Calculated properties

Crystal, Space group, System, Functional, Remark, Result
near-interface V_Ga at SiO2/GaN(1-100), -, "6.3 Å from the interface 1 plane, in GaN, coordinated to 4 N", DFT-r2SCAN, one site in one model; the same calculation in HSE06 missed its lab check, thermodynamic charge transition level ε(0/-1) referenced to the GaN valence band maximum 0.99 eV; thermodynamic charge transition level ε(-1/-2) referenced to the GaN valence band maximum 1.39 eV; thermodynamic charge transition level ε(-2/-3) referenced to the GaN valence band maximum 1.86 eV
Ge dangling bond (backed by three O) with added NH2 near the interface of GeO2 on Ge(001), -, distance from interface 2 into the amorphous GeO2: 3.6 Å, DFT-HSE06, one site in one model; shallow levels aren't counted; a lower structure may be missing, q for all EF within the Ge band gap 0.00 e
In2O3, "Ia-3, #206", "bixbyite-type, (011)[1-11] shear, remaining stresses relaxed", DFT-r2SCAN, -, ΔV/V0 at shear strain γ = 21% -0.5 %; ΔV/V0 at shear strain γ = 24.5% -0.3 %; ΔV/V0 at shear strain γ = 28% 0.5 %
decomposition of SiH2I2* to SiH2I* + I* over silicon-terminated CoSi2(111) with preadsorbed cobalt (5.4 atoms/nm²), -, supercell area of 1.12 nm², r²SCAN+rVV10//rev-vdW-DF2, "the same calculation in rev-vdW-DF2 missed its lab check on clean surfaces' barriers; may include the slab's own magnetism; an adsorbed state may be short-lived; it may split as it lands; the saddle has no imaginary mode on a rigid slab; the barrier may be too low, as DFT didn't follow the whole path; an earlier saddle may be higher", activation barrier relative to the adsorbed reactant 0.42 eV
a Ga vacancy near the interface of Al2SiO5 on GaN(0001), -, "0.8 Å into the GaN from interface 1, the Ga face, (0001), of GaN against Al2SiO5, at a site bonded to 3 N + 1 O", TASK, one site in one model; a broken-symmetry spin state; the same calculation in HSE06 missed its lab check, U_eff (q = 0) 0.30 eV; U_eff (q = -1) 0.63 eV
gaseous IrCp(CO)(OH2), -, name: aqua(carbonyl)(cyclopentadienyl)iridium, binary-encounter-Bethe (BEB) theory on G0W0 levels//ωB97X-D3(BJ), not checked against measurements, electron-impact total ionization cross section (TICS) at 50 eV 25.6 Å²; electron-impact total ionization cross section (TICS) at 70 eV 26.7 Å²; electron-impact total ionization cross section (TICS) at 100 eV 26.0 Å²; electron-impact total ionization cross section (TICS) at 200 eV 20.7 Å²; electron-impact total ionization cross section (TICS) at 500 eV 12.3 Å²; electron-impact total ionization cross section (TICS) at 1000 eV 7.45 Å²
"loss of one H atom from adsorbed CHCHCH to the Rh(100) surface, leaving CHCHC* and H*", -, -, r²SCAN+rVV10//rev-vdW-DF2, the same calculation in rev-vdW-DF2 missed its lab check, activation barrier relative to the adsorbed reactant 0.82 eV
clean (100) surface of silicon with p(2×2) ordering of buckled dimers, -, "C atom (in C6H18N3Ti; bonded to 3 H and N; C-N 1.44 Å; one of 5 alike) of the adsorbed product of the step Ti(NMe2)4 → Ti(NMe2)3* + NMe2*, adsorbed at a surface density of 0.85 × 10¹⁴ per cm²", r²SCAN ΔSCF on r²SCAN+rVV10 geometries, not checked against measurements; the product may have lower forms, "C 1s core-level shift referenced to C with 3 H neighbours and one N neighbour in Ti(NMe2)4 vapour, averaged over 8 such atoms 0.23 eV; initial-state part of the C 1s shift (relative to C bonded to 3 H and N in gaseous Ti(NMe2)4, a mean over 8 such atoms) 1.84 eV; final-state (screening) part of the C 1s shift (relative to C bonded to 3 H and N in gaseous Ti(NMe2)4, a mean over 8 such atoms) -1.61 eV"
reaction MoCp(CO)2(NO)* → Mo(CO)2(NO)* + (Cp)* on Mo(110) precovered with 6.8 O per nm², -, supercell area of 1.75 nm², rev-vdW-DF2, this method missed its lab check on clean surfaces' barriers; DFT didn't follow the whole path; the saddle is mainly another motion than the bond's breaking; the clean surface's value is doubtful, "change in apparent activation energy relative to the clean surface, both measured from the gas phase 1.44 eV"
gaseous Ga(OH)(Me-amd)2, -, "name: bis(N,N'-dimethylacetamidinato)(hydroxo)gallium", ωB97M-V without VV10//ωB97X-D3(BJ), not checked against measurements, static electronic polarizability (αxx + αyy + αzz)/3 24.1 Å^3
AlN, -, "complex formed by gallium substituting for aluminum and zirconium substituting for aluminum, charge 0, spin 1/2, about Cs symmetry, nucleus: Al with 4 N at 1.85 to 1.90 Å, 3.21 Å from the atom with the most spin, mean of 2 alike", DD-PBE0 on HSE06 geometries, -, Voronoi atomic spin population ρ 0.007 electrons
clean Co(0001) surface, -, "surface Co atom (bonded to 9 Co, and to C and Al of the adsorbate; 0.1 Å above the adsorbate-free surface's top heavy atom) beside intact adsorbed AlMe2Cl, adsorbed at a surface density of 1.19 × 10¹⁴ per cm²", PBEsol ΔSCF on r²SCAN+rVV10 geometries, "its lab check passed, but had no case like this; partly dissociated, with a bond stretched by over 18%; at best metastable, as a reacted form is lower; about the mean of a spin-split line", Co 2p3/2 binding energy shift relative to the substrate peak -0.03 eV
polar orthorhombic (Pca21) HfO2 with La on 6.25% of the cation sites and H on 3.12% of the anion sites, -, "all stresses relaxed to zero, one SQS model Hf30La2O62H2, homogeneous (not domain-wall) switching with polar and spacer layers swapped", r²SCAN+rVV10, this method missed its lab check; real films switch at far lower fields, "intrinsic Ec from the steepest slope of the path (forward) 16.0 MV/cm; ideal coercive field from the steepest point of the switching energy profile, backward 11.5 MV/cm"
the gas-phase ligand exchange WBr5 + SiH2Cl2 → WHBr4 + SiHBrCl2, -, -, PW6B95-D3(BJ)//ωB97X-D3(BJ), not checked against measurements; strong spin-orbit coupling is left out, enthalpy of reaction at 298 K -4.5 kJ/mol
gaseous Ni(CO)2(CNMe), -, name: dicarbonyl(methyl isocyanide)nickel, binary-encounter-Bethe (BEB) theory on G0W0 levels//ωB97X-D3(BJ), not checked against measurements, electron-impact total ionization cross section (TICS) at 8 eV 0.153 Å²; electron-impact total ionization cross section (TICS) at 10 eV 0.808 Å²; electron-impact total ionization cross section (TICS) at 12 eV 1.42 Å²; electron-impact total ionization cross section (TICS) at 15 eV 2.52 Å²; electron-impact total ionization cross section (TICS) at 20 eV 5.57 Å²; electron-impact total ionization cross section (TICS) at 30 eV 10.6 Å²
In on Si's site with added H near the interface of pseudomorphic Si0.75Ge0.25 on Si(001), -, "Si side of interface 1, d = 3.4 Å", DFT-HSE06, one site in one model, total spin magnetic moment (q = 0) 0.00 Bohr magnetons